Calculations on Pt3Ni3Sn2 (P-4m2) (on the lattice of Pt3Ni3Pb2) with RPBE (remark: doubtful) yield a density of electronic states g(E) within roughly 0.2 eV on either side of the Fermi level of 0.449 states/eV per atom. Calculations on a 2D form of HfSe4Ta (under an in-plane biaxial strain of -1%) with DFT (LDA) yield a density of electronic states g(E) within roughly 0.2 eV on either side of the Fermi level of 0.361 states/eV per atom. With DFT-PBE, we obtain for Pd2NiSi6 (I4/mmm) a density of electronic states g(E) within roughly 0.2 eV on either side of the Fermi level of 0.330 states/eV per atom. Calculations on PtAgPb (Imma) with DFT-PBEsol yield a density of electronic states g(E) within roughly 0.2 eV on either side of the Fermi level of 0.645 states/eV per atom.